Simulation summary

Q: What does r2SCAN on r2SCAN+rVV10 geometries give for an F atom (in C5HF6O2; bonded to C; one of 6 alike) of reacted hexafluoroacetylacetone (enol) (split into C5HF6O2 (on Hf) and H (on O)) on non-crystalline HfO₂ carrying 6.7 OH per nm² of surface (coverage 0.84 × 10¹⁴ cm⁻²) (remark: one small patch, and a learned potential made the glass; other products may be lower)?
A: The Bader charge on F in the ground state is -0.67 e, the Bader charge on F in the core-hole state, including the charge of the hole is 0.06 e, the gain in QTAIM electron population of the adsorbate due to the core hole (exaggerates the charge transfer) is 0.07 and the initial-state ΔBE(F 1s) range across like atoms (max − min) is 0.51 eV.

Q: What does DFT-r2SCAN give for a nearest-neighbor F_{S}–Hᵢ pair in 2H-moly disulfide [P6₃/mmc] (2H polytype, at the measured lattice, charge 0, atom: F with 2 Mo at 2.16 Å and 2 S at 2.68 Å, part of the defect)?
A: The ground-state Bader charge of F is -0.71 e.

Q: What does r2SCAN on r2SCAN+rVV10 geometries give for an F atom (bonded to C; one of 3 alike) of intact adsorbed CF3 on adsorbate-free Rh(111) (coverage 1.01 × 10¹⁴ cm⁻²)?
A: The Bader charge on F in the ground state is -0.68 e, the Bader charge on F in the core-hole state, including the charge of the hole is 0.02 e and the gain in QTAIM electron population of the adsorbate due to the core hole (exaggerates the charge transfer) is 0.46.

Q: What does r2SCAN on r2SCAN+rVV10 geometries give for an F atom (bonded to Al of the surface) of reacted XeF2 (split into Xe (on Ru), F (on Al) and F (on Al and Ru)) on pristine RuAl(110) (coverage 1.00 × 10¹⁴ cm⁻²) (remark: other products may be lower)?
A: The Bader charge on F in the ground state is -0.85 e, the Bader charge on F in the core-hole state, including the charge of the hole is -0.11 e and the gain in QTAIM electron population of the adsorbate due to the core hole (exaggerates the charge transfer) is 0.29.

Task: estimate the r2SCAN on r2SCAN+rVV10 geometries result for an F atom (bonded to Si of the surface) of reacted GeF4 (split into F3GeHO (with OH from the slab, with no bond to the surface) and F (on Si)) on hydroxylated α-cristobalite SiO₂(101) (single silanols, 4.9 OH/nm²) (coverage 0.61 × 10¹⁴ cm⁻²) (remark: other products may be lower).
Answer: Bader charge on F in the ground state -0.85 e, Bader charge on F in the core-hole state, including the charge of the hole -0.02 e and gain in QTAIM electron population of the adsorbate due to the core hole (exaggerates the charge transfer) 0.16

Q: What does DFT-r2SCAN give for fluorine interstitial at the I_1 intrinsic stacking fault on the (0001) plane in Ru (elemental ruthenium) [P6₃/mmc]?
A: The net atomic charge of F from Bader analysis, lowest-energy site in the fault is -0.70 e, the nearest-neighbour distance of F at the lowest-energy site in the fault is 1.981 Å, the net atomic charge of F from Bader analysis, far from the fault is -0.69 e, the nearest-neighbor distance of F far from the fault is 1.932 Å and the relaxation volume Ω_rel in the bulk-like region distant from the fault is 13.5 Å^3.

Q: What does r2SCAN on r2SCAN+rVV10 geometries give for an F atom (bonded to C; F-C 1.34 Å; one of 3 alike) of intact adsorbed hexafluoroacetylacetone (enol) on bare a-InGaZnO₄ surface (coverage 0.86 × 10¹⁴ cm⁻²) (remark: one small patch, and a learned potential made the glass; at best metastable, as a reacted form is lower; a bond of the surface opens)?
A: The Bader charge on F in the ground state is -0.66 e, the Bader charge on F in the core-hole state, including the charge of the hole is 0.07 e and the gain in QTAIM electron population of the adsorbate due to the core hole (exaggerates the charge transfer) is 0.17.

Task: estimate the r2SCAN on r2SCAN+rVV10 geometries result for an F atom (bonded to Mo; accepting an H bond from O; one of 5 alike) of intact adsorbed MoF6 on hydroxylated α-Al₂O₃(0001) (15.3 bridging OH/nm²) (coverage 0.73 × 10¹⁴ cm⁻²) (remark: a bond of the surface opens).
Answer: Bader charge on F in the ground state -0.60 e and initial-state ΔBE(F 1s) range across like atoms (max − min) 0.31 eV

Task: estimate the r2SCAN on r2SCAN+rVV10 geometries result for an F atom (in HF, which has no bond to the surface; bonded to H; donating an H bond to O) of reacted F2 (split into HF (with H from the slab, with no bond to the surface) and F (on N)) on β-Si₃N₄(0001) (6.0 OH/nm², 6.0 NH/nm²) (coverage 0.67 × 10¹⁴ cm⁻²) (remark: the surface is metastable, as it has a lower form; other products may be lower).
Answer: Bader charge on F in the ground state -0.81 e, Bader charge on F in the core-hole state, including the charge of the hole -0.02 e and gain in QTAIM electron population of the adsorbate due to the core hole (exaggerates the charge transfer) 0.18

Task: estimate the r2SCAN on r2SCAN+rVV10 geometries result for an F atom (bonded to Si; F-Si 1.57 Å; one of 2 alike) of intact adsorbed SiF4 on 0.5 ML O(3-fold hollow)/Mo(110)-(2×1) (coverage 0.89 × 10¹⁴ cm⁻²) (remark: partly dissociated, with a bond stretched by over 18%; at best metastable, as a reacted form is lower).
Answer: Bader charge on F in the ground state -0.82 e, Bader charge on F in the core-hole state, including the charge of the hole -0.01 e, gain in QTAIM electron population of the adsorbate due to the core hole (exaggerates the charge transfer) 0.22 and initial-state ΔBE(F 1s) range across like atoms (max − min) 0.08 eV

Task: estimate the DFT-r2SCAN result for Fᵢ migration in Ir (iridium) [Fm3̄m] (at the highest-energy saddle point for 3D diffusion, F coordinated by 6 Ir).
Answer: Bader charge on F -0.67 e and Bader atomic volume of fluorine 6.5 Å^3

Task: estimate the r2SCAN on r2SCAN+rVV10 geometries result for an F atom (bonded to Si of the surface; accepting an H bond from F) of reacted XeF2 (split into Xe (with no bond to the surface), F (on Si) and HF (with H from the slab, with no bond to the surface)) on Si(111), with one H on each top Si atom (coverage 0.87 per nm²) (remark: other products may be lower).
Answer: Bader charge on F in the ground state -0.87 e, Bader charge on F in the core-hole state, including the charge of the hole -0.08 e and gain in QTAIM electron population of the adsorbate due to the core hole (exaggerates the charge transfer) 0.17

Task: estimate the r2SCAN on r2SCAN+rVV10 geometries result for an F atom (in F3Si; bonded to Si; one of 2 alike) of reacted SiF4 (split into F3Si (on O and Zr) and F (on Zr)) on bare monoclinic ZrO2(-111) (coverage 0.75 per nm²) (remark: other products may be lower).
Answer: Bader charge on F in the ground state -0.82 e, Bader charge on F in the core-hole state, including the charge of the hole 0.01 e, gain in QTAIM electron population of the adsorbate due to the core hole (exaggerates the charge transfer) 0.16 and initial-state ΔBE(F 1s) range across like atoms (max − min) 0.12 eV

Task: estimate the r2SCAN on r2SCAN+rVV10 geometries result for an F atom (in CHF2; bonded to C; accepting 2 H bonds from N; one of 2 alike) of reacted CF2 (turned into CHF2 (with H from the slab, on N)) on AlN(0001), with NH2 on three in four of the top Al atoms and NH3 on the rest (coverage 1.00 per nm²) (remark: the slab has an unscreened polarization field; other products may be lower).
Answer: Bader charge on F in the ground state -0.68 e, Bader charge on F in the core-hole state, including the charge of the hole 0.04 e, gain in QTAIM electron population of the adsorbate due to the core hole (exaggerates the charge transfer) 0.33 and initial-state ΔBE(F 1s) range across like atoms (max − min) 0.09 eV

Task: estimate the r2SCAN on r2SCAN+rVV10 geometries result for an F atom (in C4F5; bonded to C; one of 4 alike) of reacted hexafluorobutadiene (split into C4F5 (on Ti) and F (on Ti)) on pristine TiN(100) (coverage 0.86 × 10¹⁴ cm⁻²) (remark: other products may be lower; the hole is probably overscreened in this small cell; a charge-transfer final state, so the main line may lie higher).
Answer: Bader charge on F in the core-hole state, including the charge of the hole 0.04 e and gain in QTAIM electron population of the adsorbate due to the core hole (exaggerates the charge transfer) 0.56